DFT results

Compound	Symmetry	Method	Bader partial charge averaged over Ba sites [e]	Bader partial charge averaged over Cu sites [e]	Bader partial charge averaged over O sites [e]
Ba3Cu2O6	I4/mmm	r²SCAN	1.55	1.24	-1.19